Within rev-vdW-DF2//r²SCAN+rVV10, the reaction 2 C2H5S* → C4H10S* + S* at a full inhibitor layer of ethanethiol (bound by EtSH → C2H5S* + ½ H2; 5.0 per nm²) on clean (100)-oriented TiN surface (slab cell with a surface area of 1.78 nm²) (remark: r2SCAN+rVV10 missed its lab check on layers' densities and losses; other bonds change too; the products may lie far above their lowest places) is found to have a ΔE_r (products adsorbed on the surface) of 0.21 eV. The reaction O-H* + SiMe2(nOct)(NMe2) → O-SiMe2(nOct)* + HNMe2 (SiMe2(nOct)(NMe2) = (dimethylamino)dimethyl(octyl)silane) on a-HfO2 slab with 6.7 surface OH per nm² (slab cell with a surface area of 2.39 nm²) was studied in r²SCAN+rVV10 (remark: this method missed its lab check on barriers; a lower path may exist; includes a rearrangement of the surface; one patch of a glass that a learned potential made), where its activation barrier from the adsorbed state equals 1.44 eV. The reaction C6H6O3P* + H* → PhPO3H2 at a full inhibitor layer of phenylphosphonic acid (bound by PhPO3H2 + OH* → PC6H6O3* + H2O; 3.4 per nm²) on a-SiO2 slab with 4.1 surface OH per nm² (slab cell with a surface area of 1.45 nm²) was studied in transition-state theory on r²SCAN+rVV10 (remark: this method missed its lab check on layers' densities and losses; one patch of a glass that a learned potential made; the saddle may be that of another motion; the slab has a lower form), where its Arrhenius activation energy in the forward direction at 250 °C equals 2.58 eV, its logarithmic forward prefactor log10(ν_f/s⁻¹) at 250 °C equals 14.9, its log10 of the first-order rate constant of the forward reaction in s⁻¹ at 250 °C equals -9.9 and its lg(k_rev/s⁻¹), T = 250 °C equals 10.6. Within optB88-vdW//r²SCAN+rVV10, the reaction Ru(EtCp)2 → C14H17Ru* + H* (by C-H scission; Ru(EtCp)2 = bis(ethylcyclopentadienyl)ruthenium) at a full inhibitor layer of benzoic acid (bound by PhCOOH → C7H5O2* + ½ H2; 1.9 per nm²), less one molecule per cell, on bare Ru(0001) (1.57 nm² cell) (remark: not checked against measurements; an unconfirmed saddle; the inhibitors move aside, over an unknown barrier) is found to have an E_TS − E(separated reactants) of -1.07 eV, an activation barrier from the adsorbed state of 1.10 eV and a change in transition-state energy on inhibition, inhibited minus uninhibited, most favourable site on each surface of 0.61 eV. The reaction Hf(NMe2)4 → C8H23HfN4* + H* (by C-H scission; Hf(NMe2)4 = tetrakis(dimethylamido)hafnium) at a full inhibitor layer of aniline (bound by aniline → C6H6N* + ½ H2; 2.7 per nm²) on clean (110) facet of W (slab cell with a surface area of 1.48 nm²) was studied in rev-vdW-DF2//r²SCAN+rVV10 (remark: not checked against measurements; the inhibitors move aside, over an unknown barrier), where its ΔE_r for forming the adsorbed products from the non-interacting reactants equals -0.47 eV.